First-principles data

According to DFT-r2SCAN, Sr3Ta5O15 (space group P4/mbm) has a formation enthalpy of -3.25 eV per atom.

At the DFT-r2SCAN level, BPt₂ (space group Pnnm, orthorhombic) shows a modulus of rigidity of 49 GPa and a Young's modulus of 137 GPa.